Computed values

According to rev-vdW-DF2+U, Cu<sub>2</sub>N<sub>3</sub>PRb<sub>2</sub>Ti<sub>2</sub> in #42 (remark: doubtful: it includes the strain energy of another functional's geometry) has an energy of mixing from RbCuTiN2 and RbCuTiP2 in the P-4m2 structure of -10.21 meV/atom.